First-principles data

[r²SCAN+rVV10] (0001) surface of β-Si3N4 with NH2 and NH coverages of 6.0 and 6.0 nm⁻², surface N atom (bonded to H and Si, and to Ta of the adsorbate; accepting an H bond from N, donating an H bond to N; 0.1 Å above the adsorbate-free surface's top heavy atom) beside the adsorbed product of the step N-H* + Ta(NtBu)(NEt2)3 → N-Ta(NtBu)(NEt2)2* + HNEt2, 0.67 nm⁻² coverage (remark: the product may have lower forms): N-H bond distance = 1.03 Å, N-Si bond distance = 1.73 Å, bond length between surface N and adsorbate Ta = 2.02 Å, H···A hydrogen-bond length (accepted from N) = 2.40 Å, H-bond distance between its own H and the accepting N atom = 2.06 Å